First-principles data

Q: What does r2SCAN, against HSE06's band edges give for a Te atom occupying an I lattice site (Te<sub>I</sub>) in ordered Al<sub>2</sub>PI<sub>1.625</sub>Br<sub>1.375</sub> in P1?
A: The donor level below the CBM is 2.72 eV, the acceptor CTL w.r.t. VBM is 1.09 eV, the deepest defect transition level, from the nearer of the VBM and CBM is 1.09 eV, the photon energy ħω_max at the maximum of the defect emission band is 1.59 eV and the classical capture barrier is 1.68 eV.

Q: What does r2SCAN, against HSE06's band edges give for interstitial Cl in Al4GeO8 in P21/c?
A: The donor level below the CBM is 2.29 eV, the acceptor CTL w.r.t. VBM is 4.15 eV and the deepest defect transition level, from the nearer of the VBM and CBM is 2.29 eV.

Q: What does r2SCAN+rVV10, against HSE06's band edges give for In on Sn's site in RhSnCl5 in P21 (remark: relaxed again to a volume 9% smaller than its try's)?
A: The donor level below the CBM is 1.44 eV, the acceptor CTL w.r.t. VBM is 1.79 eV, the deepest defect transition level, from the nearer of the VBM and CBM is 1.44 eV, the peak position of the acceptor luminescence band is 1.53 eV and the classical capture barrier is 2.89 eV.

Q: What does a hydrogen-like model (on r2SCAN's band mass) give for a missing N atom (v<sub>N</sub>) in Zn<sub>3</sub>In<sub>3</sub>Al<sub>4</sub>SnSbN<sub>12</sub> in P1 (remark: a hydrogen-like estimate)?
A: The donor level below the CBM is 0.02 eV.

Task: estimate the r2SCAN, against HSE06's band edges result for a H interstitial defect (H<sub>i</sub>) in SiBCP in P3m1.
Answer: donor level below the CBM 1.07 eV, acceptor CTL w.r.t. VBM 0.42 eV, deepest defect transition level, from the nearer of the VBM and CBM 0.42 eV and E<sub>f</sub>(H_i⁺, E<sub>F</sub> = E<sub>VBM</sub>) 2.21 eV

Q: What does r2SCAN, against HSE06's band edges give for a Co atom occupying a Zn lattice site (Co<sub>Zn</sub>) in barium zinc orthosilicate in P6<sub>3</sub>?
A: The donor level below the CBM is 3.23 eV, the acceptor CTL w.r.t. VBM is 4.96 eV and the depth of the deepest Co level is 2.23 eV.

Q: What does r2SCAN, against HSE06's band edges give for a P atom occupying a S lattice site (P<sub>S</sub>) in wurtzite zinc sulphide?
A: The donor level below the CBM is 3.23 eV, the acceptor CTL w.r.t. VBM is 0.95 eV, the deepest defect transition level, from the nearer of the VBM and CBM is 0.95 eV, the peak position of the acceptor luminescence band is 2.24 eV and the classical capture barrier is 5.02 eV.

Q: What does r2SCAN+rVV10, against HSE06's band edges give for a H interstitial defect (H<sub>i</sub>) in Zn<sub>4</sub>Sb<sub>2</sub>Te<sub>3</sub> in P222<sub>1</sub>?
A: The donor level below the CBM is 1.19 eV, the acceptor CTL w.r.t. VBM is 0.51 eV, the deepest defect transition level, from the nearer of the VBM and CBM is 0.51 eV and the E<sub>f</sub>(H_i⁺, E<sub>F</sub> = E<sub>VBM</sub>) is 1.12 eV.

Task: estimate the r2SCAN+rVV10, against HSE06's band edges result for a H interstitial defect (H<sub>i</sub>) in Hg<sub>3</sub>Ge<sub>23</sub> in Pm-3n.
Answer: donor level below the CBM 0.19 eV, acceptor CTL w.r.t. VBM 1.11 eV, deepest defect transition level, from the nearer of the VBM and CBM 0.19 eV and E<sub>f</sub>(H_i⁺, E<sub>F</sub> = E<sub>VBM</sub>) 1.01 eV

Task: estimate the r2SCAN+rVV10, against HSE06's band edges result for an In atom occupying a Sn lattice site (In<sub>Sn</sub>) in RhSnBr<sub>5</sub> in P2<sub>1</sub> (remark: relaxed again to a volume 8% smaller than its try's).
Answer: donor level below the CBM 1.33 eV, acceptor CTL w.r.t. VBM 1.38 eV, deepest defect transition level, from the nearer of the VBM and CBM 1.33 eV, peak position of the acceptor luminescence band 1.38 eV and classical capture barrier 3.70 eV

Task: estimate the r2SCAN, against HSE06's band edges result for a P atom occupying a S lattice site (P<sub>S</sub>) in Li<sub>2</sub>ZnSiSe<sub>2</sub>S<sub>2</sub> in Pmn2<sub>1</sub>.
Answer: donor level below the CBM 2.61 eV, dopant acceptor level above the VBM 1.79 eV and deepest defect transition level, from the nearer of the VBM and CBM 1.79 eV

Task: estimate the r2SCAN, against HSE06's band edges result for interstitial H in Cu2ZnSiSe4 in Pmn21.
Answer: donor level below the CBM 1.01 eV, acceptor CTL w.r.t. VBM 0.67 eV, deepest defect transition level, from the nearer of the VBM and CBM 0.67 eV and E<sub>f</sub>(H_i⁺, E<sub>F</sub> = E<sub>VBM</sub>) 1.25 eV

Task: estimate the r2SCAN+rVV10, against HSE06's band edges result for a H interstitial defect (H<sub>i</sub>) in K<sub>3</sub>SbO in P-1.
Answer: donor level below the CBM 0.82 eV, acceptor CTL w.r.t. VBM 0.69 eV, deepest defect transition level, from the nearer of the VBM and CBM 0.69 eV and E<sub>f</sub>(H_i⁺, E<sub>F</sub> = E<sub>VBM</sub>) 0.38 eV

Task: estimate the r2SCAN, against HSE06's band edges result for a H interstitial defect (H<sub>i</sub>) in B<sub>7</sub>AsP<sub>6</sub> in R3m.
Answer: donor level below the CBM 0.89 eV, deepest defect transition level, from the nearer of the VBM and CBM 0.48 eV, acceptor CTL w.r.t. VBM 0.48 eV and E<sub>f</sub>(H_i⁺, E<sub>F</sub> = E<sub>VBM</sub>) 2.83 eV

Task: estimate the r2SCAN, against HSE06's band edges result for a H interstitial defect (H<sub>i</sub>) in SrSi<sub>3</sub>O<sub>7</sub> in P2<sub>1</sub>.
Answer: donor level below the CBM 2.05 eV, acceptor CTL w.r.t. VBM 4.63 eV, deepest defect transition level, from the nearer of the VBM and CBM 2.05 eV and ΔE<sub>form</sub>(H_i, q = +1, E<sub>F</sub> = E<sub>VBM</sub>) for a H<sub>2</sub> gas reservoir -2.77 eV

Q: What does r2SCAN, against HSE06's band edges give for a H interstitial defect (H<sub>i</sub>) in Si<sub>2</sub>BP in I-42d?
A: The donor level below the CBM is 0.17 eV, the acceptor CTL w.r.t. VBM is 0.78 eV, the deepest defect transition level, from the nearer of the VBM and CBM is 0.17 eV and the E<sub>f</sub>(H_i⁺, E<sub>F</sub> = E<sub>VBM</sub>) is 1.29 eV.

Task: estimate the a hydrogen-like model (on r2SCAN+rVV10's band mass) result for a H interstitial defect (H<sub>i</sub>) in Hg<sub>2</sub>SnSe<sub>4</sub> in I-4 (remark: a hydrogen-like estimate).
Answer: donor level below the CBM 0.00 eV and deepest defect transition level, from the nearer of the VBM and CBM 0.00 eV

Q: What does r2SCAN, against HSE06's band edges give for a H interstitial defect (H<sub>i</sub>) in ordered Mg<sub>0.75</sub>Zn<sub>0.25</sub>O in Pm-3m?
A: The donor level below the CBM is 0.57 eV, the deepest defect transition level, from the nearer of the VBM and CBM is 0.57 eV and the E<sub>f</sub>(H_i⁺, E<sub>F</sub> = E<sub>VBM</sub>) is 0.06 eV.

Task: estimate the r2SCAN+rVV10, against HSE06's band edges result for a H interstitial defect (H<sub>i</sub>) in cinnabar-type mercury selenide in P3<sub>1</sub>21.
Answer: donor level below the CBM 0.09 eV, acceptor CTL w.r.t. VBM 1.33 eV and deepest defect transition level, from the nearer of the VBM and CBM 0.09 eV

Task: estimate the r2SCAN, against HSE06's band edges result for a H interstitial defect (H<sub>i</sub>) in BiSc<sub>3</sub>S<sub>6</sub> in P2<sub>1</sub>/m.
Answer: donor level below the CBM 0.84 eV, deepest defect transition level, from the nearer of the VBM and CBM 0.84 eV, acceptor CTL w.r.t. VBM 1.59 eV and E<sub>f</sub>(H_i⁺, E<sub>F</sub> = E<sub>VBM</sub>) -0.06 eV

Q: What does r2SCAN+rVV10, against HSE06's band edges give for Te on I's site in Sn3I4Br2 in Fdd2?
A: The donor level below the CBM is 2.11 eV, the dopant acceptor level above the VBM is 0.41 eV and the deepest defect transition level, from the nearer of the VBM and CBM is 0.41 eV.

Q: What does r2SCAN, against HSE06's band edges give for a H interstitial defect (H<sub>i</sub>) in copper indium telluride in I-42d?
A: The donor level below the CBM is 0.35 eV, the acceptor CTL w.r.t. VBM is 0.62 eV, the deepest defect transition level, from the nearer of the VBM and CBM is 0.35 eV and the E<sub>f</sub>(H_i⁺, E<sub>F</sub> = E<sub>VBM</sub>) is 1.37 eV.

Task: estimate the r2SCAN, against HSE06's band edges result for a F interstitial defect (F<sub>i</sub>) in AlGeO<sub>2</sub>(AsO<sub>4</sub>) in P1.
Answer: donor level below the CBM 4.20 eV

Task: estimate the r2SCAN+rVV10, against HSE06's band edges result for P on S's site in (CH4)(S8)2 in P-4.
Answer: donor level below the CBM 3.06 eV, acceptor CTL w.r.t. VBM 2.12 eV, deepest defect transition level, from the nearer of the VBM and CBM 1.22 eV, peak position of the acceptor luminescence band 1.87 eV and classical capture barrier 3.53 eV